formula & symmetry & case & method & remark & result \\
\hline
NaPt$_2$Bi$_3$ & R3m, No. 160 & - & r2SCAN & - & volume 25.0 Å³/atom \\
BeSiAs$_2$ & P-4m2, No. 115 & anion: As & r2SCAN & - & energy of hydrolysis to AsH3 -2.15 eV per H₂O \\
MoRe & Pm-3m & - & r2SCAN & - & density 15.40 g/cm³; cohesive energy 6.51 eV/atom; states at Fermi level 0.887 per eV per atom \\
ordered Hg$_{0.75}$Cd$_{0.25}$ & P6$_3$/mmc, No. 194 & - & r2SCAN+rVV10 & - & share of sunlight that a flat surface absorbs 18 %; plasmonic quality −ε1/ε2 at 633 nm 1.72; reflectance at 633 nm 76 % \\
BiBeO$_2$F & P4mm, No. 99 & - & r2SCAN & - & volume 11.8 Å³/atom \\
ScMoO$_4$ & C2/m, No. 12 & - & r2SCAN+rVV10 & without LO-TO splitting & top optical phonon 841 cm-1 \\
BaAuBH$_4$ & R3m, No. 160 & - & r2SCAN & - & net moment 0.00 μB/atom \\
Sb$_2$SeS$_2$ & P2$_1$/m, No. 11 & - & PBEsol & - & electronic permittivity 16.39; lowest optical vibration at Γ 44 cm⁻¹; highest vibration at Γ, with the longitudinal shift 304 cm⁻¹; mean frequency of the polar vibrations 66 cm⁻¹ \\
SnB$_2$O$_3$F$_2$ & P31m, No. 157 & - & r2SCAN & - & electronic permittivity 3.32 \\
Pt$_2$In$_3$ & P-3m1, No. 164 & - & PBEsol & - & resistivity at 300 K of a square wire 8 nm wide 24.0 μΩ cm \\
KZnP & P6$_3$/mmc, No. 194 & - & a fit to the RPA's screening (on r2SCAN's bands) & - & inverse range of the screening 1.18 Å⁻¹ \\
Rb$_2$AuTl & I4/mmm, No. 139 & - & r2SCAN & - & largest atomic moment 0.46 μB; magnetisation 0.00 T; size of the spin polarisation at Fermi level 0.0 %; lead of parallel spins over the best other order -97 meV per magnetic atom \\